Calculated properties

| Crystal | Space group | Case | Theory | Remark | Surface energy per unit area [J/m^2] |
|---|---|---|---|---|---|
| WTi₂O₆ | P-31m, trigonal | (10-10)-oriented surface, t_film = 4.3 Å | HSE | doubtful: it includes the strain energy of another functional's geometry | 1.44 |
| HfTa₄Si₃ | I4/mcm, tetragonal | (1 0 1)-oriented surface, t_film = 11.3 Å | WC | doubtful: it includes the strain energy of another functional's geometry | 2.29 |
| Mn₂VS₄ | C2/m, monoclinic | (0 0 1)-oriented surface, t_film = 10.4 Å | HSE | doubtful: it includes the strain energy of another functional's geometry | 1.05 |
| AlNbO4 | P21212 | (010) surface, 9.9 Å film | SevenNet-l3i5 (machine-learned potential) | - | 0.97 |
| YTaN2 | P63/mmc | (11-20) surface, 7.9 Å film | r²SCAN | - | 2.33 |
| ScZr₃Cu₄ | P4/mmm, tetragonal | (1 1 0)-oriented surface, t_film = 4.5 Å | r²SCAN | - | 1.59 |
| Ta₄Nb | I4/m, tetragonal | (0 0 1)-oriented surface, t_film = 11.5 Å | HSE | doubtful: it includes the strain energy of another functional's geometry | 2.60 |
| Pd₂Al | I4/mmm, tetragonal | (1 0 1)-oriented surface, t_film = 14.1 Å | LDA | doubtful: it includes the strain energy of another functional's geometry | 2.08 |
| Sr2BiI | R-3m | (11-20) surface, 4.9 Å film | r²SCAN | - | 0.48 |
| Ta₈Nb₅ | P-1, triclinic | (1 0 0)-oriented surface, t_film = 5.2 Å | HSE | doubtful: it includes the strain energy of another functional's geometry | 2.70 |
| Sr₂PdCuAs₂ | P-6m2, hexagonal | (11-20)-oriented surface, t_film = 8.4 Å | HSE | doubtful: it includes the strain energy of another functional's geometry | 0.95 |
| Zn2Ge3O8 | C2/m | (100) surface, 9.6 Å film | r²SCAN | - | 0.59 |